Computed values

Calculations on a Zn atom (bonded to 4 O; 3.88 Å from the defect) at an O vacancy (charge +2; the missing O was bonded to 3 In; nearest metals In at 2.1 Å, In at 2.2 Å, In at 2.2 Å, Zn at 3.0 Å and In at 3.2 Å) in InGaZnO₄ in the amorphous phase with DFT (r2SCAN) (remark: such values missed their lab check; a learned potential made the glass) yield a quadrupole coupling C_Q of ⁶⁷Zn of 21.5 MHz and a field-gradient asymmetry η of 0.75.